formula & space group & case & theory & remark & result \\
\hline
HfO$_{2}$ & Pca2$_{1}$ & titanium on the hafnium site paired with zirconium on the hafnium site, charge -2, spin 1, about C1 symmetry, nucleus: Ti with 7 O at 2.15 to 2.40 Å, part of the defect and with the most spin & DD-PBE0 on HSE06 geometries & the electron may be partly the host's own & atomic spin population (Voronoi partitioning) 1.637 electrons \\
amorphous In-Zn oxide (In:Zn = 1:5) & - & mean spectrum of 8 random O atoms, defect-free, quenched sample 4, 1 eV broadening, energy scale calibrated to ZnO's measured peak & LAK with a full core hole on r²SCAN geometries & such values missed their lab check; a learned potential made the glass & oxygen K-edge XAS onset (0.25 Mb cross-section threshold) 531.69 eV; intensity-weighted mean energy of the O K-edge absorption (528–548 eV) 538.61 eV; oxygen K-edge absorption peak energy (1st of 2 peaks) 534.8 eV; energy position of oxygen K-edge XANES peak 2 of 2 538.2 eV \\